DFT results

When a vanadium-on-Si substitution in sinoite (Si₂N₂O) (net spin 2 μB at charge -1 and 3 μB at charge -2) is calculated with r2SCAN (remark: one charge would lose its carrier to a band; such energies were too low in their lab check), the vertical photoionization energy for electron emission from charge state -2 is 1.03 eV and the vertical photoluminescence energy for hole capture at charge -2 is 4.60 eV.